Computed values

Formula & Symmetry & System & Theory & Remark & Result \\
\hline
rhombohedral La$_2$Ca$_3$ & R$\bar{3}$m & - & r²SCAN & - & DOS within ~0.4 eV of E$_F$ 1.274 states/eV per atom \\
monoclinic calcium metavanadate & C2/c & - & BEEF-vdW & doubtful & directionally averaged hole effective mass (harmonic mean) 3.429 m_e \\
tetragonal AlPdCaSi$_2$ & I$\bar{4}$m2 & - & MACE-MPA-0 (machine-learned potential) & - & isotropic shear modulus μ (Hill approximation) 43.40 GPa; aggregate Young's modulus Y (VRH) 113.4 GPa; elastic constant C$_{11}$ 154.2 GPa; elastic constant C$_{12}$ 45.20 GPa; elastic constant C$_{13}$ 76.88 GPa; elastic constant C$_{33}$ 184.5 GPa \\
monoclinic BiCaO$_2$Cl & P2$_1$/m & (010)-oriented surface, thickness t = 6.1 Å & LDA & - & ionization potential (IP) 5.77 eV \\
tetragonal Pd$_2$Ti$_3$Hf & P4mm & (110)-oriented surface, thickness t = 4.4 Å & r²SCAN & - & γ$_{surf}$ 1.96 J/m^2 \\
Fr2HgF2Cl2 & I4/mmm & (001) surface, 8.0 Å film & r²SCAN & - & γ$_{surf}$ 0.05 J/m^2 \\
trigonal In$_3$Pd$_2$ & P$\bar{3}$m1 & In-site As (As$_\text{In}$) (6-fold site), site fraction 1/18 & HSE & doubtful: it includes the strain energy of another functional's geometry & substitution energy E$_{sub}$ 1.10 eV \\
orthorhombic Sc$_4$S$_3$ & Cmmm & S-site Br (Br$_\text{S}$) (site 1 of 2), site fraction 1/12 & HSE & - & DOS within ~0.4 eV of E$_F$ 0.449 states/eV per atom \\
In3Al2N2P3 & Imm2 & (100) surface, 3.8 Å film & GGA-PBEsol & - & ionization potential (IP) 5.13 eV \\
cubic Cu$_2$YMg & Fm$\bar{3}$m & - & HSE & - & bulk elastic modulus 67 GPa \\
Ag3PTe4 & Pmn21 & (100) surface, 13.0 Å film & SOGGA & - & ionization potential (IP) 4.45 eV \\
X1-lanthanum monosilicate & - & La-site Ti (Ti$_\text{La}$) (8-fold site), site fraction 1/8 & HSE & doubtful: two programs disagree under PBEsol & largest atomic spin magnetic moment 0.748 μB \\
Ba2MgMoO6 & Fm-3m & S substituting for O, 1 in 24 & MS0 & doubtful: it includes the strain energy of another functional's geometry & substitution energy E$_{sub}$ 4.10 eV \\
InGaAlP3 & Cmc21 & (110) surface, 3.9 Å film & r²SCAN+D3(BJ) & - & computed smallest direct gap 2.723 eV \\
LaH2I & R-3m & sheet, 2 layers & HSEsol & - & electron effective mass 1.05 m_e \\
antiperovskite Ca$_3$GeN & - & Ge-site Pb (Pb$_\text{Ge}$), site fraction 1/8 & HSE & - & substitution energy E$_{sub}$ -0.32 eV \\
orthorhombic Zn$_2$BeSSe$_2$ & Imm2 & (100)-oriented surface, thickness t = 3.8 Å & GGA-PBEsol & - & γ$_{surf}$ 0.37 J/m^2 \\
rhombohedral Nb$_2$Zr$_2$CN$_3$ & R3m & (11$\bar{2}$0)-oriented surface, thickness t = 4.8 Å & r²SCAN & - & E$_{vac}$ − E$_F$ 3.32 eV \\
tetragonal InIrO$_4$ & I4$_1$md & neutral In vacancy (V$_\text{In}$), 24-atom supercell, referenced to the pure elements & SCAN & doubtful: it includes the strain energy of another functional's geometry & E$_f$ 6.61 eV \\
orthorhombic Zn$_2$Cd$_3$S$_4$Te & Imm2 & neutral Zn vacancy (V$_\text{Zn}$) (next to 2 S and 2 Te), 30-atom supercell, referenced to the pure elements & r²SCAN & - & E$_f$ 2.43 eV \\
BeCdZn2S4 & Cm & - & r²SCAN+D4 & - & average high-frequency dielectric constant 5.354; isotropically averaged refractive index n(λ → ∞) 2.314 \\
rhombohedral AlIn$_6$P$_6$Sb & R3m & neutral Sb-on-P antisite defect (Sb$_\text{P}$) (site 6 of 6), 42-atom supercell, referenced to the pure elements & r²SCAN+D3(BJ)-ATM & doubtful: it includes the strain energy of another functional's geometry & E$_f$ 0.59 eV \\
monoclinic MgSr$_8$Ba$_2$ & C2/m & (001)-oriented surface, thickness t = 8.7 Å & PET-OMat-S (machine-learned potential) & - & γ$_{surf}$ 0.37 J/m^2 \\
FePtNi2 & I-4m2 & - & r²SCAN & - & mean atomic volume 12.2 Å³ per atom \\